{"compound": "KNbSe2", "space_group": "P2_1/m", "method": "r²SCAN+rVV10", "total magnetic moment per atom [Bohr magnetons per atom]": 0.00}
{"compound": "GaGeTe3", "space_group": "R3m", "method": "r²SCAN+D4", "total magnetic moment per atom [Bohr magnetons per atom]": 0.00}
{"compound": "GeIrSe", "space_group": "Pca2_1", "method": "r²SCAN+rVV10", "total magnetic moment per atom [Bohr magnetons per atom]": 0.00}
{"compound": "NaAsS2", "space_group": "Cc", "method": "r²SCAN+rVV10", "total magnetic moment per atom [Bohr magnetons per atom]": 0.00}
{"compound": "Ca9Pd", "space_group": "Cmcm", "method": "r2SCAN", "total magnetic moment per atom [Bohr magnetons per atom]": 0.00}
{"compound": "Tl2Mo4O13", "space_group": "P6_3", "method": "r²SCAN+U", "total magnetic moment per atom [Bohr magnetons per atom]": 0.00}
{"compound": "Ac2Sb3S2", "space_group": "Cmcm", "method": "r2SCAN", "total magnetic moment per atom [Bohr magnetons per atom]": 0.00}
{"compound": "W5Ir2B14", "space_group": "Cmcm", "method": "r2SCAN", "total magnetic moment per atom [Bohr magnetons per atom]": 0.00}
{"compound": "PH4F", "space_group": "F-43m", "method": "r²SCAN+rVV10", "total magnetic moment per atom [Bohr magnetons per atom]": 0.00}
{"compound": "half-Heusler LiCdAs", "space_group": "F-43m", "method": "r2SCAN", "total magnetic moment per atom [Bohr magnetons per atom]": 0.00}
{"compound": "Hf5Zr3Ti", "space_group": "P-62m", "method": "r2SCAN", "total magnetic moment per atom [Bohr magnetons per atom]": 0.00}
{"compound": "AcSn3", "space_group": "Fm-3m", "method": "r2SCAN", "total magnetic moment per atom [Bohr magnetons per atom]": 0.00}
{"compound": "La12TiV13O42", "space_group": "P1", "method": "r2SCAN", "remark": "the magnetic order is undecided", "total magnetic moment per atom [Bohr magnetons per atom]": 0.01}
{"compound": "TiOSe", "space_group": "P2_13", "method": "r²SCAN+U", "total magnetic moment per atom [Bohr magnetons per atom]": 0.00}
{"compound": "InAlO3", "space_group": "Pnma", "method": "r2SCAN", "total magnetic moment per atom [Bohr magnetons per atom]": 0.00}
{"compound": "K5La3As2S2", "space_group": "P-3m1", "method": "r²SCAN+rVV10", "total magnetic moment per atom [Bohr magnetons per atom]": 0.00}
{"compound": "Ba7SrCaSi12O15(CN2)6N8", "space_group": "P1", "method": "PBE0", "total magnetic moment per atom [Bohr magnetons per atom]": 0.00}
{"compound": "Cu2SnO3", "space_group": "P-1", "method": "r2SCAN", "total magnetic moment per atom [Bohr magnetons per atom]": 0.00}
{"compound": "LuPtP", "space_group": "F-43m", "method": "r²SCAN+rVV10", "total magnetic moment per atom [Bohr magnetons per atom]": 0.00}
{"compound": "Zn2InPSe2", "space_group": "P3m1", "method": "r²SCAN+rVV10", "total magnetic moment per atom [Bohr magnetons per atom]": 0.00}
{"compound": "MgNb2O4", "space_group": "Pnnm", "method": "r2SCAN", "total magnetic moment per atom [Bohr magnetons per atom]": 0.00}
{"compound": "Hf8C3N2", "space_group": "C2/m", "method": "r2SCAN", "total magnetic moment per atom [Bohr magnetons per atom]": 0.00}
{"compound": "Sc2Ti2O7", "space_group": "C2/m", "method": "HSE06", "total magnetic moment per atom [Bohr magnetons per atom]": 0.00}
{"compound": "LiBiS2", "space_group": "Fd-3m", "method": "HSEsol", "total magnetic moment per atom [Bohr magnetons per atom]": 0.00}